compound; space group; system; method; remark; result
the gas-phase dissociative ionization e⁻ + W(C2Me2)(CO)5 → W(CO)5 + MeC≡CMe⁺ + 2 e⁻; -; C2Me2: 2-butyne; B2GP-PLYP-D3(BJ)//ωB97X-D3(BJ); not checked against measurements; reaction threshold energy from thermochemistry at 0 K 10.80 eV
anatase TiO2; I41/amd; N on O's site next to N on O's site, charge +1, spin 1/2, about Cs symmetry, nucleus: Ti with 5 O at 1.93 to 2.01 Å and 1 N at 2.05 Å, 2.05 Å from the atom with the most spin; HSE; "hardly checked against measurements for such a metal; this charge is never the stable one; much of the isotropic part may be the PAW potential's error; the orbital term is left out, and may be large"; ⁴⁷Ti isotropic hyperfine coupling constant 9.70 MHz
In/F co-doped SrHfO3 perovskite (1 In replacing Hf and 1 F replacing O per 8 f.u.); -; lowest arrangement found, stress-free, space group P1, pseudocubic axes a ≤ b ≤ c; LDA; the same calculation in r2SCAN+rVV10 missed its lab check; "soft-mode wavenumber along a 195 1/cm; frequency of the soft mode polarized along b 195 1/cm; c-axis soft-mode frequency 131 1/cm; ratio of the soft-mode dielectric strength to the ionic permittivity along a 0.08; soft-mode fraction of the ionic dielectric constant along b 0.10; proportion of the ionic dielectric response along c arising from the soft phonon 0.13"
α-cristobalite SiO2(101) with 4.9 single silanols per nm²; -; etch step (*CH2)SiF(CH3)2 + HF(g) → *CH3 + SiF2(CH3)2(g) (HF breaking the last Si-C back bond), 1.63 nm² cell; transition-state theory on HSE06-D3(BJ)//r2SCAN+rVV10 with a CCSD(T) cluster correction; r2SCAN+rVV10 missed its lab check on barriers; "log₁₀ of the barrier-crossing rate (s⁻¹ per free site) from the gas phase at 25 °C and 1 Torr -21.8; log₁₀ of the barrier-crossing rate (s⁻¹ per free site) from the gas phase at 250 °C and 1 Torr -11.2; log₁₀ of the barrier-crossing rate (s⁻¹ per free site) from the gas phase at 600 °C and 1 Torr -5.5; log10(k/s⁻¹) for barrier crossing from the adsorbed state at 25 °C -16.0; log10(k/s⁻¹) for barrier crossing from the adsorbed state at 250 °C -3.8"
AlCl3 on the Al-terminated (10-11) surface of Ni2Al3; -; -; rev-vdW-DF2; -; "change in zero-point energy upon adsorption 0.01 eV; adsorbate net charge from Bader charge analysis -1.36 e; work-function difference between the surface with and without the adsorbate, one adsorbate per 1.21 nm² 0.83 eV; largest harmonic frequency of the adsorbed species 516 1/cm"
amorphous InGaZnO_x (In/Ga/Zn molar ratio 1/3/6); -; "Zn atom (bonded to 4 O; 3.97 Å from the defect) at interstitial H (charge -1; as a hydroxyl; nearest metals Ga at 2.5 Å, Zn at 2.7 Å, Ga at 2.8 Å, Zn at 2.9 Å and In at 2.9 Å)"; LAK on r2SCAN geometries; "such values missed their lab check; a learned potential made the glass; metals trap two of the electrons, and in HSE06 such forms are almost never as stable as charge +1; includes a lasting rearrangement of the glass; the sign means little, as η is near 1"; ⁶⁷Zn quadrupole coupling C_Q (eQV_zz/h) -10.1 MHz
cubic boron monoarsenide; F-43m, cubic; Ti at the B position, net spin 0 μB at charge +1 and 1 μB at charge 0, in a metastable form at charge +1; r²SCAN; such energies were too low in their lab check; "Eem for electron capture at q = +1 (vertical, if radiative) 1.12 eV; optical ionization energy (vertical) for electron detrapping from charge 0 1.19 eV; photon energy of vertical emission on hole capture at charge 0, if radiative 0.19 eV; vertical photoionization energy for hole emission from charge state +1 0.26 eV"
a-InGaZnO4; -; "O atom (bonded to 2 In and 2 Ga; to 1 In and 2 Ga without the defect; 3.31 Å from the defect) at interstitial H (charge +1; as a hydroxyl; nearest metals Ga at 2.6 Å, In at 2.7 Å, In at 2.7 Å, Ga at 3.0 Å and Zn at 3.4 Å)"; HSE06 on r2SCAN geometries; "such values missed their lab check; a learned potential made the glass; includes a lasting rearrangement of the glass"; nuclear quadrupole coupling constant C_Q of ¹⁷O -2.64 MHz
Ge dangling bond (backed by two Si and one Ge) with added OH near the interface of SiO2 on relaxed Si0.5Ge0.5(001); -; 0.5 Å into the Si0.5Ge0.5 from interface 2; HSE; "one site in one model; one charge is only metastable; a lower structure may be missing; the passivant doesn't stay bonded at the defect; the defect moves or rebonds away from this site; its rebonding leaves an atom further out short of a bond; this method missed its lab check"; Et − Ev (0/-2), Si0.5Ge0.5 1.20 eV
gallium monophosphide (GaP); F-43m, cubic; recoiling Ga atom, bonded to 4 P, 144-atom cell at 0 K, kicked about 3° off [100], 53° from pointing at a bonded neighbour, on a line that passes 1.8 Å from the P atom 4.2 Å ahead, one trajectory after a recoil of 18.8 eV; r2SCAN molecular dynamics; -; "number of surviving Ga vacancies 1; number of surviving P vacancies 0.00; number of displaced atoms remaining (interstitial, off-site or antisite) 1; number of same-species replacements 1; final PKA displacement 5.3 Å"
β-Si3N4(0001) with respective NH2 and NH surface densities of 6.0 and 6.0 nm⁻²; -; "reaction Ta-N-H* + AlMe3 → Ta-N-AlMe2* + CH4 (next cycle's ligand exchange; following N-H* + TaCl5 → N-TaCl4* + HCl and then N-TaCl4* + NH3 → N-TaCl3(NH2)* + HCl and then N-TaCl3(NH2)* + NH3 → N-TaCl2(NH2)2* + HCl and then N-TaCl2(NH2)2* + NH3 → N-TaCl(NH2)3* + HCl and then N-TaCl(NH2)3* + NH3 → N-Ta(NH2)4* + HCl; the grafted Ta is bonded to one NH of the surface), 1.50 nm² cell"; transition-state theory on rev-vdW-DF2//r2SCAN+rVV10; r2SCAN+rVV10 missed its lab check on barriers; "log10 of the barrier-crossing rate in s⁻¹ per vacant site from the gas phase at 300 °C and 1 Torr 1.6; log10 of the barrier-crossing rate in s⁻¹ per vacant site from the gas phase at 400 °C and 1 Torr 1.2"
zirconium disilicide (ZrSi2); Cmcm, orthorhombic; S interstitial migration, at rest S takes a site of Si and pushes that atom out, in the fastest direction, along [100], under 1 bar of S2, as if the solution stayed dilute and no compound formed; PBEsol + harmonic transition-state theory on rescaled r2SCAN geometries and vibrations; "not checked against measurements; one saddle of the network is mostly a move of host atoms, with an assumed prefactor"; "log₁₀[Φ/(atoms m⁻¹ s⁻¹)] at 100 °C -28.3; log₁₀[Φ/(atoms m⁻¹ s⁻¹)] at 400 °C -7.9; log₁₀[Φ/(atoms m⁻¹ s⁻¹)] at 800 °C 1.6"
metallic silver (Ag); Fm-3m, cubic; interstitial N at the coherent twin boundary on (111), relative to its lowest site in the bulk; RPBE on rescaled r2SCAN geometries (VASP); not checked against measurements; relative energy of the site adjacent to 6 silver atoms at a distance of 1.1 Å from the middle of the fault -0.082 eV
monoclinic hafnium(IV) oxide; -; S-H pair (S(O)–H(i)), charge +3, on the O site with 3 Hf at 2.04 to 2.14 Å, atom: O with 1 H at 0.98 Å, 3 Hf at 2.23 to 2.29 Å, 1 O at 2.55 Å and 1 S at 2.61 Å, 1.0 Å from the defect; r²SCAN; -; "O Bader charge q (ground state) -1.34 e; defect-induced change in the Bader charge on oxygen -0.05 e"
Al diffusion along the Σ13 (431)[-111] symmetric tilt grain boundary in fcc Cu; -; -; r²SCAN; this method missed its lab check; "E(substitutional Al) − E(most stable Al state there) 0.00 eV; energy of the Al_Cu–V_Cu pair relative to the most stable Al state there 0.15 eV; interstitial or interstitialcy Al defect energy, with the most stable Al state there as zero 0.16 eV"
wurtzite ZnO with Na on 16.7% of the cation sites and Ga on 16.7% of the cation sites; -; stress-free, one quasi-random Zn32Na8Ga8O48 cell, uniform polarization reversal through the layered hexagonal structure; GGA-PBEsol; not checked against measurements; "polarisation switching barrier 76.3 meV per formula unit; E_reversed − E_initial (dopants fixed in place) -3.7 meV per formula unit; c-axis spontaneous polarization, half the polarization change on switching 82.3 μC cm⁻²"
one In adatom at the triangular-microfaceted B step of the Au(111) surface; -; -; transition-state theory on RPBE with r2SCAN+rVV10's prefactor; the same calculation in r2SCAN+rVV10 missed its lab check on barriers; per-path rate constant for hopping along the foot of the step at 25 °C 6.3e+10 s⁻¹
amorphous In-Zn oxide (In:Zn = 1:1); -; "O atom (bonded to 3 In; to 4 In without the defect; 3.43 Å from the defect) at interstitial H (charge -1; as a hydroxyl; nearest metals In at 2.5 Å, In at 2.5 Å, In at 2.7 Å, Zn at 2.8 Å and In at 2.9 Å)"; r²SCAN; "such values missed their lab check; a learned potential made the glass; it may ionize in a larger cell; metals trap two of the electrons, and in HSE06 such forms are almost never as stable as charge +1"; "nuclear quadrupole coupling constant C_Q of ¹⁷O 3.86 MHz; EFG asymmetry parameter η 0.80"
HCOOH* dissociation to HCOO* and H* on Ir(111) with 1.9 preadsorbed methylcyclopentadienyl groups per nm²; -; 1.61 nm² cell; harmonic transition-state theory on RPBE//rev-vdW-DF2; the reactant is unbound in this method, so this means little; "log₁₀ of the forward rate constant kf (s⁻¹) at 200 °C 12.7; log₁₀ of the forward rate constant kf (s⁻¹) at 300 °C 12.7; log₁₀ of the forward rate constant kf (s⁻¹) at 400 °C 12.7"
clean GaAs(001)-c(4×4)α surface; -; "reaction PH2C(CH3)3(g) → PHC(CH3)3* + H* (dissociative adsorption; PHC(CH3)3 goes to the Ga atom and H to the As atom) at the two atoms of one dimer (bare Ga and bare As), the dimer is the middle one of its block, 1.28 nm² cell"; transition-state theory on rev-vdW-DF2//r2SCAN+rVV10; r2SCAN+rVV10 missed its lab check on barriers; "log10(k/s⁻¹) from the adsorbed state at 400 °C 3.0; log10(k/s⁻¹) from the adsorbed state at 550 °C 4.8; log10(k/s⁻¹) from the adsorbed state at 700 °C 6.1"
a regular Ge-Ge bond near the interface of GeO2 on Ge(001) (model 2); -; 0.3 Å into the Ge from interface 1, at a site bonded to 3 Ge + 1 O; HSE; "one site in one model; one charge is only metastable; this method missed its lab check"; "energy of the +2/0 charge transition level above the valence-band maximum of germanium -0.91 eV; (+2/0) charge transition level below the CBM of Ge 1.57 eV; ε(+2/0) − E_VBM, a-GeO2 2.32 eV; trap depth below the conduction band of amorphous GeO2, +2/0 transition 2.86 eV"
hafnium zirconate (HfZrO4); Pc, monoclinic; Fe at the Hf position, net spin 6 μB at charge 0 and 5 μB at charge -1; r2SCAN + one-dimensional multiphonon theory with HSE06 coupling; "the same atoms are lower as another defect; the spin is unsure; the host also self-traps holes; from an extrapolated curve; near or past the s-wave limit, so it only shows fast capture; such values missed their lab check badly, and real capture can be far faster"; direct multiphonon hole capture cross-section at room temperature, charge state -1 8.7e-15 cm²
Al2La; Fd-3m, cubic; N-vacancy pair (N(i)–V(Al)); GGA-PBEsol; not checked against measurements; "defect formation energy relative to the lowest-energy N site at the Al-rich limit where a native defect becomes spontaneous 1.95 eV; defect formation energy relative to the lowest-energy N site at the La-rich limit where a native defect becomes spontaneous 0.75 eV; relative formation energy of N (most stable site = 0) at chemical potentials midway between the two limits 1.35 eV"
amorphous InGaZnO_x (In/Ga/Zn molar ratio 3/1/1); -; Ga atom (bonded to 5 O at 1.91 to 1.97 Å), defect-free, quenched sample 8; HSE06 on r2SCAN geometries; "such values missed their lab check; a learned potential made the glass"; ⁷¹Ga NMR quadrupolar coupling parameter C_Q 20.0 MHz
unmodified GaN (10-10) surface; -; ordered monolayer of the sulfonic acid C8H18O3S (R-SO3H → RSO3* + H*, R = octyl, H* on a surface anion); rev-vdW-DF2; "not checked against measurements; a small difference, which magnifies errors"; "grafting energy per additional molecule between grafting densities of 2.43 and 3.04 nm⁻² (negative = favourable) -4.7 eV; grafting energy per additional molecule between grafting densities of 3.04 and 4.06 nm⁻² (negative = favourable) -2.9 eV"
Pt(CH2CHCH2)2 adsorbed on Si-terminated PtSi(011) (axes b < a < c) precovered with 2.5 H per nm²; -; 1.58 nm² cell; rev-vdW-DF2; -; "shortest Pt–Si bond length between adsorbate and surface 2.37 Å; shortest Pt(adsorbate)–Pt(surface) bond length 2.93 Å; shortest C–Si bond length between adsorbate and surface 1.91 Å; d_max(Pt-C) within the adsorbate 2.35 Å; maximum C–C bond distance in the adsorbate 1.51 Å"
Hf diffusion along the coincidence interface of Rh(111) with Ti-terminated TiN(111); -; matched at 16:13 surface cells, rotated by 13.9°, TiN strained by -0.4% and -0.4%; RPBE; "the same calculation in r2SCAN missed its lab check; an idealized interface"; E(substitutional Hf) − E(most stable Hf state there) 0.00 eV
H-covered Ru(0001) (θ = 1 ML, fcc sites); -; "N atom (in a molecule with no bond to the surface; bonded to 2 N) of intact adsorbed benzotriazole, coverage 0.99 per nm²"; r2SCAN on r2SCAN+rVV10 geometries; -; ground-state QTAIM charge of N -0.07 e
an extra Co atom in amorphous HfAl2O5; -; charge 0, mean over cells; r²SCAN; a learned potential made the glass; "Bader charge of Co in the initial state of the migration 0.36 e; N↑ − N↓ in the initial state of migration 1 μ_B; d_min(Co–X), X = any atom, migration initial state 1.98 Å; strain energy of the amorphous host at the initial state of the hop 0.58 eV"
gas-phase dissociative electron attachment e⁻ + PdCl2(tmeda) → PdCl(tmeda) + Cl⁻; -; tmeda: tetramethylethylenediamine; ωB97M-V//ωB97X-D3(BJ); not checked against measurements; reaction threshold energy from thermochemistry at 0 K -0.31 eV
gaseous PtF; -; name: platinum monofluoride; binary-encounter-Bethe (BEB) theory on G0W0 levels//ωB97X-D3(BJ); not checked against measurements; "electron-impact TICS at 10 eV 0.0163 Å²; electron-impact TICS at 12 eV 0.677 Å²; electron-impact TICS at 15 eV 1.85 Å²; electron-impact TICS at 20 eV 3.76 Å²; electron-impact TICS at 30 eV 6.14 Å²; electron-impact TICS at 50 eV 8.07 Å²"
columbium carbide (NbC); Fm-3m, cubic; Na at the Nb position; PBEsol on r2SCAN geometries; "not checked against measurements; the ideal crystal is unstable in this method"; heat of solution of sodium (references: bulk Na and bulk Nb) 4.07 eV